First-principles data

At the PBEsol level, Li3GaN2 (space group Ia-3) (-1% biaxial strain in the (110) plane) shows a static dielectric constant of 11.2.
According to PET-OMat-S (machine-learned potential), CoCu5Ru2 (space group P3m1) has an enthalpy of formation of 0.16 eV per atom.